formula	space group	system	theory	remark	result
FePtPdNi	Pmmm, No. 47	(010) in-plane biaxial strain of +1.5%	WC	-	average volume per atom 13.4 Å^3/atom
Y$_{2}$CNIBr	-	2D form, at the lattice parameters of La$_{2}$CNIBr	DFT-PBE	doubtful	workfunction 4.96 eV